Calculated properties

α-quartz SiO2(0001) with 9.7 geminal silanols per nm², etch step (*O)2Si(OH)2 + HF(g) + HF(g) → (*O)2SiF(OH) + HF(g) + H2O(g) (HF replacing OH, with a second HF as the proton's relay), 1.44 nm² cell by transition-state theory on rev-vdW-DF2//r2SCAN+rVV10 (remark: r2SCAN+rVV10 missed its lab check on barriers; the products lie above the transition state) → log10 of the kinetic constant in s⁻¹ for the adsorbed molecule passing over the barrier at 25 °C -2.0, log10 of the kinetic constant in s⁻¹ for the adsorbed molecule passing over the barrier at 250 °C 3.9, log10 of the kinetic constant in s⁻¹ for the adsorbed molecule passing over the barrier at 600 °C 7.0